Simulation summary

Formula & Space group & Case & Theory & Remark & Result \\
\hline
SnPb$_7$Se$_8$ & #225 & +1% biaxial strain parallel to (001), zero out-of-plane strain & PBEsol & - & strain-induced change in total energy 2.469 meV/atom; average in-plane stress (tensile positive) 1.413 GPa \\
Zr4Ti2BSb2 & Amm2 & -1% biaxial strain in the (100) plane & SevenNet-l3i5 (machine-learned potential) & - & strain-induced change in total energy 1.370 meV/atom; average in-plane stress (tensile positive) -1.118 GPa \\
ilmenite cadmium metastannate & #148 & [1$\bar{1}$00] axis strained uniaxially by -1.2% & PET-MAD-S 1.6 (machine-learned potential) & - & strain-induced change in total energy 1.019 meV/atom; uniaxial stress σ (positive in tension) -2.103 GPa \\
Co9Cu5 & Amm2 & +3.6% biaxial strain in the (001) plane & PBEsol & doubtful & strain-induced change in total energy 28.79 meV/atom \\